First-principles data

HISS gives monoclinic HfPt3S8 [No. 12] (remark: doubtful: differences from other cells or methods may come from unequal k-meshes, smearings or other settings) an electron effective mass of 0.45 m_0.
PBEsol gives a (10-11)-oriented rhombohedral Ir2PdSn4 surface [No. 166] (thickness t = 10.8 Å) a DOS near E_F (about ±0.2 eV) of 0.566 states/eV per atom.
LDA gives a (11-20)-oriented hexagonal ZrPdAg surface [No. 194] (thickness t = 9.4 Å) (remark: doubtful: it includes the strain energy of another functional's geometry) a surface energy per unit area of 1.82 J/m2.
PBEsol gives the (100) surface of SrPdIn4 [P21/m] (8.8 Å film) a surface energy per unit area of 0.87 J/m2.
HSE06 gives a neutral missing zirconium atom (VZr) in tetragonal MgZr2Pd9 [No. 123] (24-atom supercell, elemental reference states) (remark: doubtful: it includes the strain energy of another functional's geometry) a ΔE_f of 5.77 eV.
r2SCAN predicts that a neutral missing nickel atom (VNi) (next to 2 Fe, 8 Ni and 2 Pt) in orthorhombic FePtPdNi5 [No. 47] (cell size N_atoms = 32) has a DOS near E_F (about ±0.4 eV) of 0.894 states/eV per atom, a spin polarization near E_F of -64.46 %, a total spin moment m_s of the cell of 29.93 Bohr magnetons and a max. atomic spin moment m_s of 3.274 Bohr magnetons.
SevenNet-l3i5+D3(BJ) (machine-learned potential) gives tetragonal Nb2Co2GaSb [No. 122] a mean atomic volume of 16.5 Å³ per atom.
r2SCAN predicts that a (11-20)-oriented trigonal MgLaNi2As2 surface [No. 164] (thickness t = 8.2 Å) has a WF of 3.77 eV.
PET-MAD-S 1.6 (machine-learned potential) predicts that a neutral Si vacancy (site 3 of 4) in Ti3PtSi4 [Pm] (32-atom cell, from the pure elements) has a ΔE_f of 0.96 eV.
PBEsol gives a (1 0 0)-oriented tetragonal V7Ge surface [No. 139] (thickness t = 6.3 Å) a surface energy per unit area of 2.60 J/m2.
AM05 gives a lead-on-scandium substitution (PbSc) in monoclinic YScIn2N4 [No. 10] (1-in-4 replacement) (remark: doubtful: it includes the strain energy of another functional's geometry) a substitution energy E_sub of 5.99 eV.
WC predicts that a (1 0 0)-oriented tetragonal Ti5In2Sb surface [No. 139] (thickness t = 6.2 Å) has a DOS near E_F (about ±0.2 eV) of 1.298 states/eV per atom.
rVV10 predicts that a neutral missing sulfur atom (VS) (site 3 of 4) in monoclinic Pb3SnS4 [No. 6] (cell size N_atoms = 32) has an average outward breathing displacement of the defect's nearest neighbours of -0.115 Å and a maximum host-atom displacement of 0.265 Å.
PBEsol predicts that the (110) surface of SrAgO2 [C2/m] (14.3 Å film) has a surface energy per unit area of 1.34 J/m2.
SOGGA predicts that monoclinic Ce3YRh4P4 [No. 5] (remark: doubtful: it includes the strain energy of another functional's geometry) has a ΔE_mix vs. I41md YRhP and I41md CeRhP of 1.464 meV/atom.
HISS gives neutral antisite aluminum on the iridium sublattice (AlIr) in tetragonal IrCuAl6 [No. 123] (cell size N_atoms = 32) a DOS near E_F (about ±0.4 eV) of 0.286 states/eV per atom.
HSE06 gives a neutral missing zirconium atom (VZr) in trigonal ZrNb2MoN4 [No. 156] (32-atom supercell, elemental reference states) (remark: doubtful: it includes the strain energy of another functional's geometry) a ΔE_f of 0.83 eV.
TASK gives a nickel-on-cobalt substitution (NiCo) (site 2 of 2) in orthorhombic LaYCo4 [No. 47] (1-in-16 replacement) a DOS near E_F (about ±0.4 eV) of 0.658 states/eV per atom, a spin polarization near E_F of -38.17 %, a total spin moment m_s of the cell of 18.13 Bohr magnetons and a max. atomic spin moment m_s of 1.581 Bohr magnetons.
PBEsol+DMFT gives Mg substituting for Mn in MoMnCo2 [P4/mmm] (1 in 8) a largest screened d-shell local moment in the paramagnetic phase of 0.949 Bohr magnetons and a maximum equal-time d-shell moment of 2.198 Bohr magnetons.
HISS+SOC gives a neutral missing selenium atom (VSe) in monoclinic Pb5SSe2Te2 [No. 12] (cell size N_atoms = 30) a computed widest gap in the density of states around E_F of 0.495 eV and a computed occupied-unoccupied gap of 0.495 eV.
HSE06 gives a (001) film of ScZr2Fe (about 8 Å thick (on the ordered crystal's own axes), with Mn for the outermost Fe) a WF of 3.49 eV.
r2SCAN predicts that trigonal Ra4Mg4Sb3PH4 [No. 156] has a formation energy from the elements of -0.85 eV per atom.
HSE06 gives a (110) film of MnPd4Cu4 (about 11 Å thick (on the ordered crystal's own axes)) a DOS near E_F (about ±0.2 eV) of 0.240 states/eV per atom, a spin polarization near E_F of -11.18 % and a max. atomic spin moment m_s of 4.257 Bohr magnetons.
HSE06 predicts that a (1 1 0)-oriented tetragonal Hf3Fe2Cu surface [No. 123] (thickness t = 4.4 Å) (remark: doubtful: it includes the strain energy of another functional's geometry) has a surface energy per unit area of 2.17 J/m2.
HSE06 predicts that triclinic Ag4Sn2Se5 [No. 2] has a DOS near E_F (about ±0.4 eV) of 0.410 states/eV per atom.
rVV10 predicts that a sheet of orthorhombic Sn2InSbTe5 [No. 36] (1L) has a formation energy from the elements of -0.09 eV per atom.
r²SCAN+rVV10 gives a copper-on-manganese substitution (CuMn) in a sheet of Ca2MnI6 (1-in-4 replacement) a total spin moment m_s of the cell of 16 Bohr magnetons and a max. atomic spin moment m_s of 4.654 Bohr magnetons.
PBEsol predicts that the (101) surface of Mn4FeAl5 [P4/mmm] (11.0 Å film) has a surface energy per unit area of 2.35 J/m2.
EAM (force field) gives Fe2Co4Ni3Pd [P1] an isotropic aggregate V_S of 2.486 km/s and a Debye temperature Θ_D from the average sound velocity of 367.5 K.
r2SCAN gives a (1 0 0)-oriented tetragonal PdZn3 surface [No. 139] (thickness t = 5.5 Å) a WF of 4.37 eV.
OFR2 gives 1T-zirconium(IV) telluride a DOS near E_F (about ±0.4 eV) of 0.272 states/eV per atom.
r2SCAN gives Pb substituting for In in AgInTe2 [I-42d] (1 in 8) a substitution energy E_sub of 0.99 eV.